Q: What does rev-vdW-DF2//r2SCAN+rVV10 give for the reaction O-H* + Y(MeCp)3 → O-Y(MeCp)2* + MeCpH (Y(MeCp)3 = tris(methylcyclopentadienyl)yttrium) on amorphous HfO$_{2}$ film surface with an areal OH density of 6.7/nm² (surface cell area 1.19 nm²) (remark: not checked against measurements; one patch of a glass that a learned potential made; the gaseous product is hardly bound there)?
A: The ΔE$_{rxn}$ (separated reactants → adsorbed products) is -1.16 eV.

Task: estimate the transition-state theory on r2SCAN+rVV10 result for tricarbonyl(trimethylenemethane)ruthenium adsorbed on a full inhibitor layer of butylsilane (bound by SiH3(nBu) → SiC4H11* + ½ H2; 5.6 per nm²), less one molecule per cell, on bare (100) face of TiN (surface cell area 1.78 nm²) (remark: not checked against measurements; with estimated vibrations).
Answer: log10 of the rate coefficient for molecular desorption in s⁻¹ at 150 °C 12.6